With r2SCAN + a Boltzmann size-effect model, we obtain for B2 ScAg (single-crystalline, (111) top surface, I ∥ [10-1], specularity parameter p = 0 at all surfaces) (remark: not checked against measurements; its bulk resistivity comes from a calculation that missed its lab check) a ρ_film (5 nm, 295 K) of 31.9 uOhm cm, a ρ_film (10 nm, 295 K) of 25.1 uOhm cm and a ρ_film (20 nm, 295 K) of 21.9 uOhm cm.

With r2SCAN+rVV10, we obtain for a surface F atom (bonded to 2 Zr; level with the surface's top heavy atom; one of 4 alike) of fluorinated monoclinic ZrO2(001), with 7.5 bridging F per nm² a minimum F–Zr bond length of 2.11 Å and a longest F–Zr bond length of 2.14 Å.